LDA predicts that Li2CdSiSe2STe [Cm] (remark: doubtful: it includes the strain energy of another functional's geometry) has a ΔE_mix vs. Cm Li2CdSiSe3Te and Cm Li2CdSiS3Te of -3.921 meV atom⁻¹.